Computed values

Fe4Ti2O9 (iron titanium oxide) (Cc, No. 9), transition: Néel / r2SCAN+U disordered spins / mean-field Néel temperature from disordered spins 358 K